First-principles data

MoNbW, (110) slab, t_film ≈ 8 Å, surface ∥ parent {10-10}_hex, Co replacing the outermost W by MS-PBEl => E_vac − EF 3.61 eV
Al3Ga2InP2Sb4 in P1 by PBEsol => E_form -0.17 eV/atom
Ge2O6Ti in C222 by PBEsol => E_form -2.12 eV/atom
AlBa2Zn2 in C2/m by vdW-DF2 (remark: doubtful: it includes the strain energy of another functional's geometry) => E_form -0.29 eV/atom